Calculated properties

HfW2TiO8(001) surface (Immm, orthorhombic), 10.3 Å film | BLYP (remark: doubtful: it includes the strain energy of another functional's geometry) | specific surface energy 0.9 J m-2
IrAlF6(10-10) surface (R-3, rhombohedral), 4.3 Å film | HSE06 hybrid DFT | specific surface energy 0.7 J m-2
Sn5SSe4(100) surface (C2/m, monoclinic), 18.1 Å film | DFT (PBEsol) (remark: doubtful: the cells may differ in a second way, such as a distortion that only some of them made, so their differences needn't come from the stated change) | specific surface energy 0.3 J m-2
V3W3Mo2(010) surface (Immm, orthorhombic), 8.7 Å film | HSE06 hybrid DFT (remark: doubtful: it includes the strain energy of another functional's geometry) | specific surface energy 3.3 J m-2
YRhIn (P-62m), (10-10) surface, 6.4 Å film | PET-OMat-S (machine-learned potential) | specific surface energy 1.1 J m-2
Ti6Ga2O(111) surface (Fm-3m, cubic), 18.5 Å film | optB86b-vdW (remark: doubtful: it includes the strain energy of another functional's geometry) | specific surface energy 2.5 J m-2
Fe2RhAu (I4/mmm), (100) surface, 5.7 Å film | PBEsol+SOC | specific surface energy 2.3 J m-2
MgRh3In2 (P4/mmm), (110) surface, 6.7 Å film | r2SCAN meta-GGA | specific surface energy 1.5 J m-2
Zr2B(11-20) surface (R3m, rhombohedral), 9.5 Å film | DFT (PBEsol) (remark: doubtful: the cells may differ in a second way, such as a distortion that only some of them made, so their differences needn't come from the stated change) | specific surface energy 2.2 J m-2
Ni4Al(001) surface (Imma, orthorhombic), 11.9 Å film | DFT (PBEsol) | specific surface energy 2.4 J m-2
Zr2NbAg(110) surface (P4/mmm, tetragonal), 9.6 Å film | DFT (PBEsol) | specific surface energy 1.8 J m-2
Hf3TiPd2(110) surface (P4mm, tetragonal), 9.1 Å film | DFT (PBEsol) | specific surface energy 2.1 J m-2